Q: What does HSE06 + spin-orbit coupling give for TiCoRuAl (F4̄3m)?
A: The S_undoped(600 K) is 108 uV/K and the S_undoped(900 K) is 95 uV/K.

Q: What does r2SCAN+rVV10 give for ordered Ga₀.₈Al₀.₂Sb (R3m)?
A: The square root of the per-axis mean-square displacement (MSD) of Ga at 298 K is 0.111 Å, the square root of the per-axis mean-square displacement (MSD) of Al at 298 K is 0.109 Å and the square root of the per-axis mean-square displacement (MSD) of Sb at 298 K is 0.103 Å.

Task: estimate the r2SCAN + spin-orbit coupling result for CrNb2Se4 (C2/m).
Answer: magnetocrystalline anisotropy coefficient 0.16 MJ/m³

Q: What does HSE06 give for interstitial thallium in Rb₃Tl₂I₅ (C2/m)?
A: The (0/-) defect level below the bottom of the conduction band is 0.71 eV.

Task: estimate the r2SCAN result for MgPt₃B (R3̄m).
Answer: main component Vzz of the EFG tensor at B -0.39 ×10²¹ V/m² and absolute value of eQV_zz/h at the boron nucleus 0.380 MHz

Task: estimate the r2SCAN + spin-orbit coupling result for Ni₂Pt (Cmcm).
Answer: magnetocrystalline anisotropy coefficient 4.48 MJ/m³, magnetocrystalline energy 0.52 meV per magnetic atom, μ₀H_a 18 T, dimensionless magnetic hardness (κ) 3.76 and theoretical (BH)_max 79 kJ/m³

Task: estimate the r2SCAN+rVV10 result for K₄Ce₃HfS₈ (R3̄m).
Answer: main component Vzz of the EFG tensor at Hf -2.72 ×10²¹ V/m², quadrupole asymmetry parameter for hafnium 0.01, absolute value of eQV_zz/h at the hafnium nucleus 222 MHz and highest-frequency Hf NQR line 47.5 MHz

Q: What does r2SCAN with HSE06 band edges give for a molybdenum-for-vanadium substitution in AgZnVO₄ (I4̄) (assuming phase equilibrium with the bulk decomposition products) (remark: further charges may be stable)?
A: The formation energy (EF = Eg/2) is 0.81 eV.

Q: What does r2SCAN+rVV10 give for the 197Au Mössbauer parameters of AuGe₄Te₅ (I4/mmm)?
A: The quadrupole splitting (QS) at the Au site is -0.08 mm/s.

Q: What does r2SCAN + spin-orbit coupling give for La₂CoZnN (P4/mmm)?
A: The magnetocrystalline anisotropy coefficient is 0.039 MJ/m³ and the magnetocrystalline energy is 0.025 meV per magnetic atom.

Task: estimate the r2SCAN result for the 193Ir Mössbauer parameters of NdIrIn₂ (Cmcm).
Answer: quadrupole splitting (QS) at the Ir site 2.27 mm/s, main component Vzz of the EFG tensor at Ir 13.9 ×10²¹ V/m² and quadrupole asymmetry parameter for iridium 0.61

Task: estimate the r2SCAN + spin-orbit coupling result for ZnO (P3m1) (remark: The undoped crystal's own electrons and holes change the coefficient by 10 μV/K or more up to 10¹⁸ per cm³ at 900 K, and the second set's often at heavier doping and lower temperature too. Those values hang on the gap, and on giving electrons and holes the same relaxation time. r2SCAN usually makes a gap too narrow. HSE06 gives these bands a gap of 2.44 eV).
Answer: S_undoped(600 K) -793 uV/K